Within DFT-r2SCAN, tetragonal La$_2$PdAl$_7$ (P-4m2) is found to have an ε″ (interband, 3 eV) of 15 and an ε″ (interband, 5 eV) of 7.5.

orthorhombic Ca$_2$Pt$_2$Ge (Fdd2) was studied in DFT-r2SCAN, where its 400–700 nm absorption cross section per volume of a sphere in water in the small-particle limit equals 23 μm²/μm³ and its 700–1350 nm absorption cross section per volume of a sphere in water in the small-particle limit equals 4.9 μm²/μm³.